Simulation summary

1. rhombohedral KPtO3 in R-3: r2SCAN relative change in magnetic moment per unit volumetric strain, (dM/M)/(dV/V) 0.03, bulk modulus 75.5 GPa
2. Ni12Al3Si in P4/mmm: r2SCAN relative change in magnetic moment per unit volumetric strain, (dM/M)/(dV/V) 1.18, bulk modulus 210 GPa
3. orthorhombic PdF3 in Pnma: r2SCAN relative change in magnetic moment per unit volumetric strain, (dM/M)/(dV/V) -0.03, bulk modulus 38.6 GPa
4. tetragonal CoNi5 in P4/mmm: r2SCAN relative change in magnetic moment per unit volumetric strain, (dM/M)/(dV/V) 0.53, bulk modulus 223 GPa
5. monoclinic La4Ag3In2 in C2/m: r2SCAN relative change in magnetic moment per unit volumetric strain, (dM/M)/(dV/V) 0.78, bulk modulus 46.7 GPa
6. monoclinic Y2MnGe2 in C2/m: r2SCAN relative change in magnetic moment per unit volumetric strain, (dM/M)/(dV/V) 0.54, bulk modulus 82.5 GPa
7. cubic YbCo2 in Fd-3m: r2SCAN relative change in magnetic moment per unit volumetric strain, (dM/M)/(dV/V) 0.65, bulk modulus 117 GPa
8. orthorhombic Sc3Co2Ge3 in Cmcm: r2SCAN relative change in magnetic moment per unit volumetric strain, (dM/M)/(dV/V) 2.18, bulk modulus 115 GPa
9. monoclinic Sc2CrFeSi2C in Cm: r2SCAN relative change in magnetic moment per unit volumetric strain, (dM/M)/(dV/V) 2.09, bulk modulus 138 GPa
10. Sc8NiCu2 in C2/m: r2SCAN relative change in magnetic moment per unit volumetric strain, (dM/M)/(dV/V) 1.25, bulk modulus 73.6 GPa
11. orthorhombic MnSnSb in Fmmm: r2SCAN relative change in magnetic moment per unit volumetric strain, (dM/M)/(dV/V) 0.68, bulk modulus 58.8 GPa
12. trigonal HfNi2P2 in P-3m1: r2SCAN relative change in magnetic moment per unit volumetric strain, (dM/M)/(dV/V) 2.58, bulk modulus 174 GPa
13. orthorhombic RhIrO4 in Cmmm: r2SCAN relative change in magnetic moment per unit volumetric strain, (dM/M)/(dV/V) 1.52, bulk modulus 272 GPa
14. orthorhombic Ba2CoTaO6 in Immm: r2SCAN+U relative change in magnetic moment per unit volumetric strain, (dM/M)/(dV/V) 0.00, bulk modulus 162 GPa
15. YbB2C in P42/mbc: r2SCAN relative change in magnetic moment per unit volumetric strain, (dM/M)/(dV/V) -1.00, bulk modulus 155 GPa
16. HfCoSi in Pnma: r2SCAN relative change in magnetic moment per unit volumetric strain, (dM/M)/(dV/V) 3.17, bulk modulus 180 GPa